IrCoNi2Al4 [I4mm, No. 107], (100)-oriented surface, d_slab = 10.0 Å; r²SCAN; work function φ 4.96 eV
LaCrS3 [Pnma, No. 62], (001)-oriented surface, d_slab = 13.0 Å; r²SCAN; surface energy γ 0.84 J/m^2
AuCu2Zn [I-4m2, No. 119], (100)-oriented surface, d_slab = 9.4 Å; WC (remark: doubtful); electronic DOS in a window of about ±0.2 eV centered on the Fermi energy 0.264 states/eV per atom
Zn3WN4 [I-42m], As substituting for N, 1 in 16; r²SCAN; length of lattice vector a 4.681 Å; c 9.230 Å; average distance from the dopant site to its 4 nearest neighbors 2.331 Å; volume change per atom 4.170 %
FeMoO4 [F-43m, No. 216], Ta-on-Mo substitution, substitution level 1/4; r²SCAN; length of lattice vector a 8.494 Å; average distance from the dopant site to its 4 nearest neighbors 1.840 Å; volume change per atom 0.527 %
Ga4N3As [Pm, No. 6], neutral As vacancy (site 1 of 2), 32-atom host supercell; GGA-PBEsol; electronic DOS in a window of about ±0.4 eV centered on the Fermi energy 0.062 states/eV per atom
Ta2AuAl [I4/mmm, No. 139]; r²SCAN; E_form -0.26 eV atom⁻¹
SrCa2O3 [P-3m1]; LDA; average volume per atom 14.2 Å3/atom
HfZr5In6 [Immm, No. 71]; GGA-PBEsol; electronic DOS in a window of about ±0.4 eV centered on the Fermi energy 0.676 states/eV per atom
TiIrCoAl [P4mm, No. 99], (110)-oriented surface, d_slab = 8.5 Å; HSE03; electronic DOS in a window of about ±0.2 eV centered on the Fermi energy 0.277 states/eV per atom
MgYAl [P6_3/mmc, No. 194], (10-10)-oriented surface, d_slab = 17.4 Å; r²SCAN+SOC; work function φ 3.55 eV
YScN2 [C2/m, No. 12]; r²SCAN; average volume per atom 13.1 Å3/atom
Cs2PtH4 [P42/mnm], (100) surface, 9.1 Å film; vdW-DF3-opt1; calculated E_gap 2.86 eV
Fe2CoNi2 [R-3m]; EAM (force field); stiffness matrix element C44 47.31 GPa; Voigt-Reuss-Hill Poisson ratio ν_VRH 0.342; polycrystalline longitudinal sound velocity 5.119 km/s; aggregate shear-wave velocity VS 2.511 km/s; elastic-constant Debye temperature TD 375.6 K
CaBi2O6 [P42/mnm], neutral O vacancy (site 1 of 2), 36-atom cell; r²SCAN; total spin moment per cell 0.000 Bohr magnetons; largest atomic spin magnetic moment 0.000 Bohr magnetons
Mg4Ag4BiSb3 [I4mm, No. 107]; HSE (remark: doubtful: it includes the strain energy of another functional's geometry); mixing enthalpy with respect to P4/nmm MgAgBi and P4/nmm MgAgSb 4.666 meV/atom
ZrCu2Sn [P6_3/mmc, No. 194], (10-10)-oriented surface, d_slab = 3.7 Å; r²SCAN; mean nearest-neighbour (NN) spacing 2.576 Å; film thickness t from the outermost nuclear positions 3.275 Å; shortest interatomic contact 2.487 Å
HfSe3, S-on-Se substitution (3-fold site) in a sheet, substitution level 1/48; r²SCAN+D3(BJ)-ATM (remark: doubtful: it includes the strain energy of another functional's geometry); energy of substitution -0.33 eV
CoAl6Si2 [P31m, No. 157], Ni-on-Si substitution, substitution level 1/12; LDA (remark: doubtful: it includes the strain energy of another functional's geometry); energy of substitution -1.15 eV
GaB2As2Sb [Imm2, No. 44], (100)-oriented surface, d_slab = 7.1 Å; HSE; calculated E_gap 0.77 eV
beta-CaB2H8 [P4_2/m, No. 84], neutral native H interstitial, 44-atom host supercell; GGA-PBEsol; maximum displacement of a host atom from its unrelaxed position 1.570 Å
Sr2Pt2GaAl [Ibam, No. 72]; GGA-PBEsol; electronic DOS in a window of about ±0.4 eV centered on the Fermi energy 0.572 states/eV per atom; Voigt–Reuss–Hill shear modulus 17.05 GPa; VRH Young's modulus 46.83 GPa; Voigt-Reuss-Hill Poisson ratio ν_VRH 0.373; polycrystalline longitudinal sound velocity 3.233 km/s; aggregate shear-wave velocity VS 1.455 km/s
Mg4Pt4ZnIn3 [P-43m, No. 215]; HSE; K0 86 GPa
RhPt2Al3, (110) thin film, ≈8 Å thick, Al → Ru substitution at the outermost Al sites; HSE; calculated E_gap 0.00 eV
TiPdP, (001) thin film, film thickness ~11 Å, plane indexed on the ordered lattice, V replacing the outermost Ti atoms; GGA-PBEsol; electronic DOS in a window of about ±0.2 eV centered on the Fermi energy 0.823 states/eV per atom; spin polarisation near the Fermi level 2.23 %; largest atomic spin magnetic moment 1.618 Bohr magnetons
hübnerite (MnWO4), neutral O vacancy (next to 1 Mn and 2 W), 24-atom host supercell; r²SCAN; average outward displacement of the defect's nearest neighbors 0.005 Å; maximum displacement of a host atom from its unrelaxed position 0.135 Å
MgZnHg2STe3 [Pm, No. 6]; GGA-PBEsol; E_form -0.40 eV atom⁻¹
KGdTe4 [P4/nbm, No. 125], (100)-oriented surface, d_slab = 10.1 Å; GGA-PBEsol; electron affinity 4.00 eV
Cs2AgPbCl6 [I4/m]; BLYP; electronic DOS in a window of about ±0.4 eV centered on the Fermi energy 0.153 states/eV per atom
Y4Ga2N [I4/mmm, No. 139], (001)-oriented surface, d_slab = 14.8 Å; HSE; work function φ 2.86 eV
Ga2TeS, Cd-on-Ga substitution (next to 1 Ga, 1 S and 2 Te) in a sheet, substitution level 1/16; LDA; work function φ 5.62 eV
GeSiO4 [P-421m], neutral O vacancy (next to 1 Ge and 2 Si), 24-atom cell, from the pure elements; GGA-PBEsol; formation energy E_f 5.11 eV